Formula & Symmetry & Case & Method & Remark & Result \\
\hline
OsAl & Pm-3m & stoichiometric composition & r2SCAN + transition-state theory with r2SCAN vibrations & this method missed its lab check on diffusion in compounds; uses lower magnetic states in which it wasn't relaxed; a lower path may exist & Arrhenius activation energy at 300 °C of the net-transport (not tracer) diffusivity of Os 4.35 eV; log10 of the net-transport (not tracer) diffusivity of Os in cm²/s at 100 °C -60.2; log10 of the net-transport (not tracer) diffusivity of Os in cm²/s at 300 °C -39.7; log10 of the net-transport (not tracer) diffusivity of Os in cm²/s at 400 °C -34.0; prefactor of the net-transport (not tracer) diffusivity of Os 0.04 cm²/s; activation volume of the net-transport (not tracer) diffusivity of Os 1.12 atomic volumes \\
Os$_2$Al$_3$ & I4/mmm & 0.2 at% Os above stoichiometry & r2SCAN + transition-state theory with r2SCAN vibrations & this method missed its lab check on diffusion in compounds; uses lower magnetic states in which it wasn't relaxed; a lower path may exist & Arrhenius activation energy at 300 °C of the net-transport (not tracer) diffusivity of Os (in the basal plane) 3.04 eV; log10 of the net-transport (not tracer) diffusivity of Os in cm²/s at 100 °C (in the basal plane) -45.0; log10 of the net-transport (not tracer) diffusivity of Os in cm²/s at 300 °C (in the basal plane) -30.7; log10 of the net-transport (not tracer) diffusivity of Os in cm²/s at 400 °C (in the basal plane) -26.7; prefactor of the net-transport (not tracer) diffusivity of Os (in the basal plane) 0.0001 cm²/s; activation volume of the net-transport (not tracer) diffusivity of Os (in the basal plane) 0.49 atomic volumes \\
OsSi & Pm-3m & 0.2 at% Os above stoichiometry & RPBE + transition-state theory with r2SCAN vibrations & the same calculation in r2SCAN missed its lab check on diffusion in compounds; a lower path may exist & Arrhenius activation energy at 300 °C of the net-transport (not tracer) diffusivity of Os 3.13 eV; log10 of the net-transport (not tracer) diffusivity of Os in cm²/s at 100 °C -48.1; log10 of the net-transport (not tracer) diffusivity of Os in cm²/s at 300 °C -33.3; log10 of the net-transport (not tracer) diffusivity of Os in cm²/s at 400 °C -29.2 \\